Simulation summary

zinc blende boron nitride, N vacancy defect neighboring Mg substituting for B, charge -1, spin 1/2, about Cs symmetry, nucleus: B with 4 N at 1.56 Å, 2.46 Å from the atom with the most spin
functional: DFT-HSE06
remark: in a test radical the isotropic part was over 25% off the all-electron value
smallest-magnitude principal value of the ¹¹B hyperfine tensor: 11.6 MHz
middle ¹¹B hyperfine tensor eigenvalue (ordered by magnitude): 12.4 MHz
largest-magnitude principal value of the ¹¹B hyperfine tensor: 15.9 MHz
core contribution to A_iso(¹¹B): -0.91 MHz